Simulation summary

Formula	System	Theory	Remark	Gibbs energy of the reactant complex relative to the separated reactants (25 °C) [kJ/mol]	Gibbs energy of the first transition state relative to the separated reactants (B-F forms, 25 °C) [kJ/mol]	Gibbs energy of the first intermediate relative to the separated reactants (adduct, 25 °C) [kJ/mol]	Gibbs energy of the second transition state relative to the separated reactants (H transfer, 25 °C) [kJ/mol]	Gibbs energy of the second intermediate relative to the separated reactants (adduct, 25 °C) [kJ/mol]	Gibbs energy of the product complex relative to the separated reactants (25 °C) [kJ/mol]
aqueous cleavage of the B-N bond of B(OH)2-NHBH2 (a cluster model of boron nitride) by HF2⁻	1 M etchant, 3 more waters treated explicitly, associative channel	ωB97M-V/SMD//B3LYP-D4	this method missed its lab check	14.5	47.5	25.3	64.5	60.0	-32.8